Computed values

[r2SCAN] Ca4Cu4TeSSe4 (P-1): electron band mass = 0.35 m₀
[HSE06] Cs3AlF6 (caesium hexafluoroaluminate) (I4/mmm): electron band mass = 0.47 m₀
[HSE06+D3(BJ)] C14H4Se12 (P-1): electron band mass = 2.27 m₀
[r2SCAN+D3(BJ)-ATM] double perovskite LiLa2TaO6, under an applied pressure of 3 GPa: electron band mass = 2.02 m₀
[PBEsol] Na2Li2HfS2O2 (C2/m): electron band mass = 0.55 m₀
[HSE06] Na2MgH4 (I4/mmm) (remark: doubtful): electron band mass = 0.58 m₀
[LDA] SiN2 (Pa-3), -2.4% (001) biaxial strain (remark: doubtful): electron band mass = 0.58 m₀
[r2SCAN] SrTeWO6 (P3) (remark: doubtful: two programs disagree under PBEsol): electron band mass = 2.04 m₀